Computed values

O(2×2)/Ru(0001) surface with hcp-site O at 1/4 ML coverage, C atom (bonded to H and 2 C, and to Ru of the surface; one of 6 alike) of intact adsorbed benzene, θ = 0.99 nm⁻² / RPBE ΔSCF on r2SCAN+rVV10 geometries (remark: not checked against measurements) / core-level C 1s binding-energy shift (relative to C bonded to H and 2 C in gaseous C6H6, after adding the adsorbate-free surface's work function): -1.04 eV
hydroxylated α-cristobalite SiO2(101) (single silanols, 4.9 OH/nm²), C atom (in a molecule with no bond to the surface; bonded to 3 H and C) of intact adsorbed BuSH, θ = 0.61 nm⁻² / r2SCAN ΔSCF on r2SCAN+rVV10 geometries (remark: not checked against measurements) / core-level C 1s binding-energy shift (relative to C bonded to 3 H and C in gaseous BuSH): -0.70 eV / initial-state part of the C 1s shift (relative to C bonded to 3 H and C in gaseous BuSH): 0.05 eV / final-state (screening) part of the C 1s shift (relative to C bonded to 3 H and C in gaseous BuSH): -0.75 eV
hydroxylated α-Al2O3(0001) surface with 15.3 bridging OH groups per nm², C atom (in C6H16HfN2; bonded to 3 H and C; one of 2 alike) of the adsorbed product of the step O-H* + O-Hf(NEtMe)3* → (O)2Hf(NEtMe)2* + HNEtMe (earlier: Hf(NEtMe)4 binds at O-H and loses NEtMe as HNEtMe), θ = 0.73 nm⁻² / r2SCAN ΔSCF on r2SCAN+rVV10 geometries (remark: not checked against measurements; the product may have lower forms) / C 1s XPS chemical shift with respect to C bonded to 3 H and one C in gaseous tetrakis(ethylmethylamido)hafnium: -1.20 eV / initial-state part of the C 1s shift (relative to C bonded to 3 H and C in gaseous Hf(NEtMe)4): -0.46 eV / final-state (screening) part of the C 1s shift (relative to C bonded to 3 H and C in gaseous Hf(NEtMe)4): -0.74 eV
monoclinic HfO2(-111) hydroxylated to 2.3 bridged and 2.3 terminal OH groups/nm², C atom (in C2H7OSi; bonded to 3 H and Si; one of 2 alike) of the adsorbed product of the step O-SiMe2(NMe2)* + H2O → O-SiMe2(OH)* + HNMe2 (earlier: SiMe2(NMe2)2 binds at O-H and loses NMe2 as HNMe2), θ = 0.76 nm⁻² / r2SCAN ΔSCF on r2SCAN+rVV10 geometries (remark: not checked against measurements; the product may have lower forms) / C 1s core-level shift with respect to C bound to 3 H and Si in gaseous bis(dimethylamino)dimethylsilane: -0.27 eV / initial-state contribution to ΔEB(C 1s), referenced to the C site with one Si and 3 H neighbors in Si(CH3)2[N(CH3)2]2(g): 0.71 eV / C 1s ΔEB, final-state part (ref. C bonded to 3 H and 1 Si in SiMe2(NMe2)2 gas): -0.98 eV
Si(100)-(2×1), with one H on each dimer atom, C atom (in C7H10Ru; bonded to 3 C and Ru) of the adsorbed product of the step Si-H* + Ru(EtCp)(dmpd) → Si-Ru(EtCp)* + Hdmpd (dmpd = 2,4-dimethylpentadienyl), coverage 0.85 per nm² / PBEsol ΔSCF on r2SCAN+rVV10 geometries (remark: not checked against measurements; the product may have lower forms; less sure, as electrons probably drifted into a level that the hole pulls down) / core-level C 1s binding-energy shift (relative to C bonded to 3 C and Ru in gaseous Ru(EtCp)(dmpd), 1.42, 1.43, 1.50 and 2.23 Å from its heavy neighbours): -0.46 eV
Mo(110) (clean surface), C atom (in C12H11Mo; bonded to 2 C, and to 3 Mo of the surface) of reacted Mo(C6H6)2 (split into C12H11Mo (on Mo) and H (on Mo)), θ = 0.89 nm⁻² / r2SCAN ΔSCF on r2SCAN+rVV10 geometries (remark: not checked against measurements; other products may be lower) / core-level C 1s binding-energy shift (relative to C bonded to H, 2 C and Mo in gaseous Mo(C6H6)2, after adding the adsorbate-free surface's work function): -1.78 eV / initial-state part of the C 1s shift (relative to C bonded to H, 2 C and Mo in gaseous Mo(C6H6)2, after adding the adsorbate-free surface's work function): 1.12 eV / final-state (screening) part of the C 1s shift (relative to C bonded to H, 2 C and Mo in gaseous Mo(C6H6)2, after adding the adsorbate-free surface's work function): -2.90 eV
Ir(111) (clean surface), C atom (bonded to 3 H and N; one of 3 alike) of intact adsorbed NMe3, θ = 0.98 nm⁻² / r2SCAN ΔSCF on r2SCAN+rVV10 geometries (remark: not checked against measurements) / core-level C 1s binding-energy shift (relative to C bonded to 3 H and N in gaseous NMe3, after adding the adsorbate-free surface's work function): -0.45 eV / initial-state part of the C 1s shift (relative to C bonded to 3 H and N in gaseous NMe3, after adding the adsorbate-free surface's work function): 1.99 eV / final-state (screening) part of the C 1s shift (relative to C bonded to 3 H and N in gaseous NMe3, after adding the adsorbate-free surface's work function): -2.44 eV